Simulation summary

Calculations on C49 titanium disilicide with DFT-r2SCAN yield a r2SCAN square-wire resistivity ρ (w = 8 nm, T = 300 K, any SOC correction included) of 32.0 micro-ohm cm, an electron momentum relaxation time at room temperature (Drude model) of 26.1 fs, a r2SCAN Ziman electron-phonon resistivity at 77 K, SOC-corrected where applicable of 1.02 micro-ohm cm, an intraband plasma energy at the r2SCAN level of 3.32 eV, a (1/ρ)(dρ/dT) of the phonon-limited resistivity at room temperature in r2SCAN with any SOC correction of 0.438 % per K and a ratio of worst-direction to best-direction resistivity in r2SCAN, after any SOC correction of 2.85. In the lab, TiSi2 (Fddd) shows a plasma energy of 4.2 eV (optical). Calculations on Mg2Cu3Zn (R-3m, No. 166) (spin-orbit: if heavy) with DFT-r2SCAN yield a r2SCAN square-wire resistivity ρ (w = 8 nm, T = 300 K, any SOC correction included) of 13.7 micro-ohm cm.